{"formula": "Hf3MoIr2", "sg": "Cmmm", "xc": "HSE06 hybrid DFT", "density of states within about 0.2 eV of the Fermi level [states/eV per atom]": 0.315, "shear modulus (Hill average) [GPa]": 100.9, "Young's modulus (Hill average) [GPa]": 260.8, "Poisson's ratio (Hill average)": 0.293, "longitudinal speed of sound in a polycrystal [km/s]": 4.622, "transverse speed of sound in a polycrystal [km/s]": 2.502}
{"formula": "Hf3Zr5Al4", "sg": "Cm", "xc": "DFT (PBEsol)", "bulk modulus [GPa]": 105}
{"formula": "Te2Se", "sg": "R3m", "xc": "r2SCAN+D3(BJ)", "volume [Å³ per atom]": 30.8}
{"formula": "Ca4N2HCl", "sg": "R-3m", "xc": "r2SCAN meta-GGA", "lattice constant a [Å]": 3.605, "lattice constant c [Å]": 37.19, "density [g/cm³]": 2.675, "mean distance to the nearest neighbour [Å]": 2.514}